Calculated properties

| crystal | space group | functional | remark | formation enthalpy [eV atom⁻¹] |
|---|---|---|---|---|
| LiSe2O2Cl | Imm2 | PBEsol+D3 | - | 0.2 |
| NbMoPt6 | P-6m2 | WC | doubtful: it includes the strain energy of another functional's geometry | -0.5 |
| Pd3Bi2AlCl2 | I-4m2 | DFT (LDA) | - | -0.6 |
| MgGa2SiO6 | P-6m2 | vdW-DF-C09 | - | -2.2 |
| V2TaMoO8 | Cmmm | MS2 | doubtful: it includes the strain energy of another functional's geometry | -2.6 |
| Sn7C | P3m1 | DFT (LDA) | doubtful: it includes the strain energy of another functional's geometry | 0.5 |
| Pd4GeSi3 | P21 | optB88-vdW | - | -0.4 |
| AuBiS2 | P3m1 | DFT (PBEsol) | - | 0.0 |
| CdBe3SSe3 | R3m | DFT (PBEsol) | - | -0.7 |
| HfMoO5 | Pm | DFT (PBE) | - | -2.5 |
| ZrPt2NiGe4 | Pm | PET-OMat-S (machine-learned potential) | - | -0.4 |
| W3Pt2Al4 | C222 | MACE-MPA-0 (machine-learned potential) | - | -0.1 |